Crystal	Case	Functional	Remark	Result
a-SiO$_2$ (4.1 OH/nm²)	C atom (in C16H41HfN4; bonded to 2 H, N and C; C-N 1.49 Å, C-C 1.51 Å; one of 3 alike) of reacted Hf(NEt2)4 (turned into C16H41HfN4 (with H from the slab, on O)), areal coverage of 0.34 per square nanometer	PBEsol ΔSCF on r2SCAN+rVV10 geometries	not checked against measurements; one small patch, and a learned potential made the glass; the surface is metastable, as it has a lower form; other products may be lower	core-level C 1s binding-energy shift (relative to C bonded to 2 H, N and C in gaseous Hf(NEt2)4, a mean over 8 such atoms) 0.79 eV
OH-terminated m-HfO$_2$($\bar{1}$11) (terminal OH: 2.3 nm⁻², bridging OH: 2.3 nm⁻²)	C atom (bonded to 2 H, N and C; one of 2 alike) of intact adsorbed SiH3(NEt2), areal coverage of 0.76 per square nanometer	r2SCAN ΔSCF on r2SCAN+rVV10 geometries	not checked against measurements	core-level C 1s binding-energy shift (relative to C bonded to 2 H, N and C in gaseous SiH3(NEt2)) -1.60 eV; initial-state part of the C 1s shift (relative to C bonded to 2 H, N and C in gaseous SiH3(NEt2)) -0.33 eV; final-state (screening) part of the C 1s shift (relative to C bonded to 2 H, N and C in gaseous SiH3(NEt2)) -1.27 eV
hydroxylated α-Al2O3(0001), with 15.3 bridging OH per nm²	C atom (in a molecule with no bond to the surface; bonded to 2 H, C and Ru; one of 2 alike) of intact adsorbed tricarbonyl(2,3-dimethylbutadiene)ruthenium, coverage 0.73 per nm²	r2SCAN ΔSCF on r2SCAN+rVV10 geometries	not checked against measurements	core-level C 1s binding-energy shift (relative to C bonded to 2 H, C and Ru in gaseous Ru(dmbd)(CO)3) -1.32 eV; initial-state part of the C 1s shift (relative to C bonded to 2 H, C and Ru in gaseous Ru(dmbd)(CO)3) -0.56 eV; final-state (screening) part of the C 1s shift (relative to C bonded to 2 H, C and Ru in gaseous Ru(dmbd)(CO)3) -0.76 eV